DFT results

AM05 run on monoclinic Fe₄Ni (1 0 0) (C2/m), d_slab = 5.7 Å (remark: doubtful: it includes the strain energy of another functional's geometry) finished: E_surf = 3.51 J m-2